First-principles data

B2GP-PLYP-D3(BJ)//ωB97X-D3(BJ) run on reaction SnH3F(g) + e⁻ → SnH2F⁻(g) + H(g) (remark: not checked against measurements) finished: thermochemical threshold energy at 0 K = 0.78 eV
B2GP-PLYP-D3(BJ)//ωB97X-D3(BJ) run on electron-impact dissociative attachment of IrCl3(OH) gas forming IrCl2(OH) and Cl⁻ (remark: not checked against measurements; a ground state's spin is unsure) finished: thermochemical threshold energy at 0 K = -1.18 eV
r²SCAN-D4//ωB97X-D3(BJ) run on electron-impact fragmentation of TiF4(CO) gas into the anion TiF4⁻ and the cation CO⁺ (remark: not checked against measurements) finished: thermochemical threshold energy at 0 K = 12.82 eV
r²SCAN-D4//ωB97X-D3(BJ) run on gas-phase dissociative electron attachment e⁻ + SiH2F(NsBu2) → SiH2F⁻ + NsBu2 (remark: not checked against measurements) finished: thermochemical threshold energy at 0 K = 2.48 eV
CCSD(T)//ωB97X-D3(BJ) run on gas-phase electron-impact dissociative ionization LuOF + e⁻ → O⁺ + LuF + 2e⁻ (remark: not checked against measurements) finished: thermochemical threshold energy at 0 K = 18.51 eV
PBE0-D3(BJ)//ωB97X-D3(BJ) run on the gas-phase dissociative ionization e⁻ + ZrCl3 → ZrCl2 + Cl⁺ + 2 e⁻ (remark: not checked against measurements) finished: thermochemical threshold energy at 0 K = 18.19 eV
r²SCAN-D4//ωB97X-D3(BJ) run on RuF3⁺ + OH + 2e⁻ channel in electron ionization of gas-phase RuF3(OH) (remark: not checked against measurements; a ground state's spin is unsure) finished: thermochemical threshold energy at 0 K = 13.47 eV
ωB97M-V//ωB97X-D3(BJ) run on the gas-phase dissociative electron attachment e⁻ + SiCl(NH3) → SiCl⁻ + NH3 (remark: not checked against measurements) finished: thermochemical threshold energy at 0 K = -0.28 eV